Calculated properties

Task: estimate the DFT-r2SCAN result for MgGeF4 (Amm2).
Answer: electron band mass 0.51 m_e

Task: estimate the DFT-PBEsol result for Be2PAt (I-42d, No. 122) (remark: doubtful).
Answer: average ε∞ 7.856 and n∞ (orientational average) 2.803